Simulation summary

Within r²SCAN+U, orthorhombic BaSm2CoO5 (Immm, no. 71) is found to have an a-axis hole mass mh,a of 2.2 mₑ, a c-axis hole effective mass of 12 mₑ and a hole effective mass along the b axis of 32 mₑ.
Within DFT (r2SCAN), hexagonal SrAgP (P6_3/mmc, no. 194) is found to have a hole effective mass mh* in the (001) plane of 0.14 mₑ and a c-axis hole effective mass of 0.94 mₑ.
Na3NpV2S6 (C2/m) was studied in DFT (r2SCAN), where its m* of holes at 7° from the a-axis equals 2.1 mₑ, its hole mass 7° off the ab-plane normal equals 3.5 mₑ and its hole effective mass along the b axis equals 44 mₑ.
Within DFT (r2SCAN), monoclinic Ba2TmAg5S6 (C2/m, no. 12) is found to have a hole effective mass along the b axis of 0.61 mₑ, a hole mass 23° off the c-axis of 1.3 mₑ and a hole mass 13° off [101] of 2.6 mₑ.
triclinic C6H7AuN4 (P-1, no. 2) was studied in r²SCAN+rVV10, where its hole mass 15° off [110] equals 1.6 mₑ, its hole mass 16° off [011] equals 6.6 mₑ and its hole mass 11° off [1−11] equals 40 mₑ.
triclinic C5H5N9O6 (P-1, no. 2) was studied in r²SCAN+rVV10, where its hole mass 5° off [01−1] equals 2.2 mₑ and its hole mass 33° off [111] equals 26 mₑ.
Within r²SCAN+rVV10, orthorhombic Na2PuBr5 (Cmcm, no. 63) is found to have an a-axis hole mass mh,a of 27 mₑ.
Within r²SCAN+rVV10, rhombohedral SrTcCl6 (R-3, no. 148) is found to have a hole effective mass mh* in the (001) plane of 5.2 mₑ and a c-axis hole effective mass of 4.9 mₑ.
Within DFT (r2SCAN), orthorhombic Ba2YF7 (Pnma, no. 62) is found to have an a-axis hole mass mh,a of 2.4 mₑ.
tetragonal Rb2MoIBr5 (I4mm, no. 107) was studied in r²SCAN+U+rVV10, where its hole effective mass mh* in the (001) plane equals 2.0 mₑ and its c-axis hole effective mass equals 0.94 mₑ.
monoclinic CaSnS2 (P2_1/c, no. 14) was studied in DFT (r2SCAN), where its hole effective mass along the b axis equals 0.21 mₑ, its hole mass 20° off the c-axis equals 0.23 mₑ and its mh at 20° to the (100) plane normal equals 0.24 mₑ.
Within r²SCAN+rVV10, NpO2I (P21/m) is found to have an a-axis hole mass mh,a of 0.50 mₑ and a hole effective mass along the b axis of 3.4 mₑ.
monoclinic CsRbCl6 (P2/m, no. 10) was studied in r²SCAN+rVV10, where its hole mass 23° off [101] equals 4.9 mₑ, its hole mass 2° off [10−1] equals 7.8 mₑ and its hole effective mass along the b axis equals 10 mₑ.
tetragonal CuSnSeF (P4/nmm, no. 129) was studied in DFT (r2SCAN), where its hole effective mass mh* in the (001) plane equals 0.48 mₑ and its c-axis hole effective mass equals 6.6 mₑ.
Within r²SCAN+rVV10, KGa2Cl7 (Pna21) is found to have a hole effective mass along the b axis of 16 mₑ, a c-axis hole effective mass of 18 mₑ and an a-axis hole mass mh,a of 28 mₑ.
Within r²SCAN+rVV10, monoclinic C5H14N2O7Se2V (P2_1, no. 4) is found to have a hole effective mass along the b axis of 1.8 mₑ and a c-axis hole effective mass of 1.8 mₑ.